Calculated properties

crystal & case & theory & remark & (0/-1) defect level above the top of the valence band [eV] & (0/-1) defect level below the bottom of the conduction band [eV] \\
\hline
beta-gallium oxide & Ca-vacancy pair (Ca$_{Ga}$–V$_{O}$), O site: 3-fold Ga coordination, mean distance 1.91 Å, Ga site: 6-fold O coordination, mean distance 2.00 Å, net moment 1 μB (q = 0) and 0 μB (q = -1), metastable geometry for q = -1 & DFT-HSE06 & one charge is never the lowest (negative U) & 3.20 & 1.01 \\